Simulation summary

Task: estimate the GAM result for CuZnP$_{2}$O$_{7}$ in No. 5.
Answer: highest spin moment of any atom 0.605 μB

Q: What does HSEsol give for a free-standing 2D crystal of Hf$_{2}$Ti$_{2}$VSe$_{10}$ in No. 12 (2-layer)?
A: The highest spin moment of any atom is 1.702 μB.

Q: What does HSE06 hybrid DFT give for a neutral missing Zn atom ($\mathrm{v_{Zn}}$) in Fr$_{4}$ZnP$_{2}$ in No. 166 (supercell of 28 atoms) (remark: doubtful: differences from other cells or methods may come from unequal k-meshes, smearings or other settings)?
A: The highest spin moment of any atom is 0.758 μB.

Q: What does DFT (PBEsol) give for monoclinic Ba$_{2}$CuSi$_{2}$O$_{7}$?
A: The highest spin moment of any atom is 0.601 μB.

Q: What does r2SCAN meta-GGA give for orthorhombic CuGeO3 in Pmma (remark: not the ground state)?
A: The highest spin moment of any atom is 0.714 μB.

Q: What does PBEsol+SOC give for VMoF$_{6}$ in No. 148?
A: The highest spin moment of any atom is 2.407 μB and the maximum absolute local orbital moment is 0.092 μB.

Q: What does DFT (PBEsol) give for Zr8CrFe2Pt in C222 (remark: doubtful)?
A: The highest spin moment of any atom is 0.437 μB.

Task: estimate the DFT (PBEsol) result for a free-standing 2D crystal of CoC$_{4}$N$_{2}$H$_{4}$Cl$_{2}$.
Answer: highest spin moment of any atom 0.861 μB

Task: estimate the mTASK result for MgMn$_{2}$P$_{2}$O$_{8}$F$_{2}$ in No. 2.
Answer: highest spin moment of any atom 3.946 μB

Task: estimate the HSE06 hybrid DFT result for a Fe$_{3}$Co$_{2}$Ni(11$\bar{2}$0) slab in No. 156 (6.1 Å thick film) (remark: not the ground state).
Answer: highest spin moment of any atom 3.358 μB

Q: What does HSE06 hybrid DFT give for an Ag$_{2}$MnCr$_{2}$S$_{6}$(0 1 0) slab in No. 12 (10.2 Å thick film)?
A: The highest spin moment of any atom is 3.564 μB.

Q: What does HSE06 hybrid DFT give for a (001)-oriented film of MnO$_{2}$ (~10 Å thick, outermost O replaced by S)?
A: The highest spin moment of any atom is 3.041 μB.

Task: estimate the revM06 result for a neutral missing Al atom ($\mathrm{v_{Al}}$) (site 3 of 3) in Al$_{7}$NAs$_{6}$ in No. 146 (supercell of 42 atoms).
Answer: highest spin moment of any atom 0.353 μB

Task: estimate the DD-r²SCANH result for a neutral Cs interstitial ($\mathrm{Cs_{i}}$) in Cs$_{2}$SnCl$_{4}$Br$_{2}$ in No. 139 (supercell of 36 atoms).
Answer: highest spin moment of any atom 0.150 μB

Task: estimate the r2SCAN meta-GGA result for Cs$_{6}$Ca$_{6}$SeI$_{17}$ in No. 8.
Answer: highest spin moment of any atom 0.702 μB

Q: What does DFT-LDA give for the (110) surface of K2MnH6 in Fm-3m (11.4 Å film)?
A: The highest spin moment of any atom is 2.998 μB.

Task: estimate the r2SCAN meta-GGA result for P substituting for O in MoOCl3 in C2 (1 in 6) (remark: doubtful: the result may have an error that comes from the set-up or the analysis).
Answer: highest spin moment of any atom 0.478 μB

Task: estimate the WC result for MgNi$_{4}$O$_{8}$ in No. 166 (remark: doubtful: the moment doesn't fit the electron count, so bands are partly filled on this k-mesh).
Answer: highest spin moment of any atom 1.525 μB

Q: What does HSE06 hybrid DFT give for a neutral Te interstitial ($\mathrm{Te_{i}}$) in Ag$_{2}$Te$_{3}$Mo$_{3}$O$_{16}$ in No. 5 (supercell of 24 atoms) (remark: doubtful: differences from other cells or methods may come from unequal k-meshes, smearings or other settings)?
A: The highest spin moment of any atom is 1.069 μB.

Task: estimate the DFT (PBEsol) result for a NbRhSb(1 1 0) slab in No. 216 (8.7 Å thick film).
Answer: highest spin moment of any atom 0.000 μB

Q: What does PBEsol+SOC give for Fe$_{2}$P$_{2}$O$_{7}$ in No. 12?
A: The highest spin moment of any atom is 3.609 μB and the maximum absolute local orbital moment is 0.038 μB.

Q: What does HISS give for a (110)-oriented film of Ti$_{2}$CO (~8 Å thick, outermost Ti replaced by V)?
A: The highest spin moment of any atom is 1.740 μB.

Q: What does DFT-LDA give for Cr$_{2}$AsPS$_{8}$ in No. 8?
A: The highest spin moment of any atom is 2.467 μB.

Q: What does r2SCAN meta-GGA give for a substitutional N impurity at the O site ($\mathrm{N_{O}}$) (next to 1 Cd and 3 Zn) in CdZn$_{5}$O$_{6}$ in No. 21 (1 of 12 replaced) (remark: doubtful: two programs disagree under PBEsol)?
A: The highest spin moment of any atom is 0.549 μB.